First-principles data

crystal & space group & case & theory & remark & calculated band gap [eV] \\
\hline
Hf2TiS4Se2 & C2/m & sheet, 1 layer & HSE12s & doubtful: the run may have ended in a false, metastable or unconverged electronic or spin state & 1.13 \\